## K2LaTh5O11N [P21/m]
a calculation of effective masses (r2SCAN on HSE06's structure, without spin-orbit coupling) results
electron mass in the lightest direction: 0.62 mₑ
density-of-states mass of the electrons: 0.97 mₑ
electrons' distance to the next band at their edge: 0.27 eV
electrons' least distance to the next band, among the states near their edge: 0.23 eV
distance from the electrons' edge to the other spin's: 0.00 eV
mean hole mass: 3.84 mₑ

## GaSnTaO6 [P42nm]
DFT-LDA results
net magnetic moment: 0.00 μB/atom

## Co2ZnGa4Ge [P42/m]
r2SCAN+rVV10 results
density: 7.40 g/cm³
cohesive energy: 3.60 eV/atom
states at Fermi level: 0.213 per eV per atom

## Bi7InS12 [Pm]
r2SCAN+rVV10 results
volume: 24.7 Å³/atom

## Ti2CSb [R-3m], (0001) surface
PET-MAD, on structures that it relaxed and DFT didn't results
remark: on (0001)
barrier to splitting gaseous H2 by a learned potential, which relaxed the structures: 0.00 eV

## NbPt5Si2 [P4/mcc], (211) surface
r2SCAN+rVV10 results
remark: perhaps lowered by a distortion
surface energy: 1.88 J/m2

## BaZr4N6 [P2/c]
revTPSS results
volume: 15.5 Å³/atom

## CsTlMgSnO4 [R3c]
r2SCAN meta-GGA results
computed band gap: 3.39 eV

## CuHgBeAlTe4 [I-4]
r2SCAN meta-GGA results
shear modulus: 26 GPa
Young's modulus: 67 GPa

## Na2GeMoO6 [P-31c]
r2SCAN meta-GGA results
density: 4.33 g/cm³
cohesive energy: 4.87 eV/atom

## NaAg16Hg6RuSi8O32 [C2]
r2SCANh results
volume: 14.1 Å³/atom

## Na2SeS [P-6m2], (10-10) surface
r2SCAN+rVV10 results
surface energy: 0.40 J/m2

## MnP-type molybdenum monoarsenide [Pnma]
r2SCAN meta-GGA results
formation energy: -0.27 eV/atom

## ScGa3O6 [P21/m], (100) surface, another cut
r2SCAN meta-GGA results
surface energy: 0.73 J/m2

## BaGe(BO3)2 [R-3c]
G0W0@r2SCAN results
computed band gap by G0W0: 7.42 eV

## ScHfRu2 [Fm-3m], (111) surface
r2SCAN meta-GGA results
surface energy: 2.57 J/m2